## orthorhombic Ta-W compound TaW7 [Immm, no. 71]
HSE06 results
mean atomic volume: 16.0 A^3/atom